When Ga4GeSb2Te(001) [I-42m] (terminated by half a layer of Ga, with 2 Sb beneath, from the bulk band edges) is calculated with HSE, the ionisation energy is 4.61 eV.

When InCrF6(01-12) [R-3] (F-terminated, with 2 F beneath, from the bulk band edges) is calculated with HSE, the ionisation energy is 10.24 eV.

When YAlSe3(20-1) [Pm] (terminated by Se (out of AlSe2), with Se and Y beneath, from the bulk band edges) is calculated with HSE, the ionisation energy is 5.63 eV.

When TiSn9O20(11-1) [C2/m] (terminated by 5 O, with 5 Sn beneath, from the bulk band edges) is calculated with HSE, the ionisation energy is 9.26 eV.

We ran r²SCAN+rVV10 on the (011) surface of BaGa2Sb2 [Pnma] (ending in Sb over Ga, from the bulk band edges) and found that its ionisation energy is 3.77 eV.

We ran r²SCAN on strontium peroxide(105) [I4/mmm] (terminated by half a layer of SrO2, with SrO2 beneath, from the bulk band edges) and found that its ionisation energy is 4.27 eV.

When Ba3ZrSn2O9(01-11) [P-3m1] (Ba3O3-terminated, with ZrSn2O6 beneath, from the bulk band edges) is calculated with HSE, the ionisation energy is 4.77 eV.

We ran HSE on the (101) surface of PbCrO(BO3) [Pnma] (ending in B over Pb, from the bulk band edges) and found that its ionisation energy is 5.79 eV.

We ran r²SCAN+rVV10 on wurtz-stannite AgCd2GaSe4(100) (AgGaSe2-terminated, with Se beneath, from the bulk band edges) and found that its ionisation energy is 5.80 eV.

We ran r²SCAN+rVV10 on the (10-14) surface of KGdS2 [R-3m] (ending in S over KGd, from the bulk band edges) and found that its ionisation energy is 5.10 eV.

We ran r²SCAN on La2SnS5(010) [Pbam] (terminated by half a layer of SnS, with S beneath, from the bulk band edges) and found that its ionisation energy is 5.16 eV.

When Ba3SrTa2O9(01-11) [P-3m1] (terminated by half a layer of BaO, with Ba beneath, from the bulk band edges) is calculated with r²SCAN, the ionisation energy is 3.93 eV.

We ran HSE on Y2Be2GeO7(101) [P-42_1m] (terminated by BeO (out of BeO2), with O (out of BeO2) and YO beneath, from the bulk band edges) and found that its ionisation energy is 8.21 eV.

We ran HSE on tin(II) metaphosphate(110) [P2_1/c] (O-terminated, with O, P, 3 O, PO, SnO, PO and P beneath, from the bulk band edges) and found that its ionisation energy is 8.07 eV.

We ran r²SCAN on octalithium plumbate(2-1-16) [R-3] (O-terminated, with Li3O2 beneath, from the bulk band edges) and found that its ionisation energy is 5.45 eV.

When the (010) surface of GaAlTe3 [Cc] (ending in AlTe2 over Te, from the bulk band edges) is calculated with HSE, the ionisation energy is 5.31 eV.

We ran HSE on Ba7Nb(BO3)6(10-10) [R-3] (terminated by 2 O, with BaB2O beneath, from the bulk band edges) and found that its ionisation energy is 2.92 eV.

When LaCuNb2O7Br(001) [P4/mmm] (terminated by half a layer of CuBr, with O beneath, from the bulk band edges) is calculated with HSE, the ionisation energy is 7.78 eV.

When the (0001) surface of LaSc(PO4)2 [P-3m1] (ending in half a plane of LaO2 over P, from the bulk band edges) is calculated with HSE, the ionisation energy is 6.13 eV.

We ran HSE on the (0001) surface of LaCrTeO6 [P-31c] (ending in half a plane of La over 3 O, from the bulk band edges) and found that its ionisation energy is 4.72 eV.

When Ba2Y2O5(001) [C2/m] (terminated by half a layer of O, with Ba beneath, from the bulk band edges) is calculated with HSE, the ionisation energy is 3.50 eV.

When Ba2MoO5(011) [P1] (terminated by O (out of BaO), with O, MoO, Ba (out of BaO) and O beneath, from the bulk band edges) is calculated with r²SCAN, the ionisation energy is 5.21 eV.

When SrB2S4(001) [P2_1/c] (Sr-terminated, with BS beneath, from the bulk band edges) is calculated with r²SCAN, the ionisation energy is 5.51 eV.

When MgCl2·H2O(001) [Pnma] (H-terminated, with O beneath, from the bulk band edges) is calculated with r²SCAN+rVV10, the ionisation energy is 7.03 eV.

When K4P2S6·4H2O(001) [P2_1/c] (terminated by 2 H, with SO and S beneath, from the bulk band edges) is calculated with HSE, the ionisation energy is 5.55 eV.

We ran HSE on La3CuO6(110) [P2/m] (O-terminated, with O and LaO beneath, from the bulk band edges) and found that its ionisation energy is 6.35 eV.

When the (100) surface of AlNb4Te4Se4 [F-43m] (ending in Te2Se over Se, from the bulk band edges) is calculated with HSE, the ionisation energy is 5.63 eV.

When θ-alumina(001) [C2/m] (O-terminated, with Al beneath, from the bulk band edges) is calculated with HSE, the ionisation energy is 9.19 eV.

When Sn2MoO6(001) [P4_2/mnm] (SnO2-terminated, with MoO2 beneath, from the bulk band edges) is calculated with r²SCAN+U, the ionisation energy is 5.08 eV.

When KMgP(103) [P4/nmm] (KP-terminated, with Mg beneath, from the bulk band edges) is calculated with HSE, the ionisation energy is 3.58 eV.

When Ba2La2CoTe2O12(01-12) [R-3] (LaO-terminated, with O beneath, from the bulk band edges) is calculated with r²SCAN+U, the ionisation energy is 5.04 eV.

When scheelite gadolinium niobate(112) (O-terminated, with 2 O beneath, from the bulk band edges) is calculated with r²SCAN, the ionisation energy is 7.64 eV.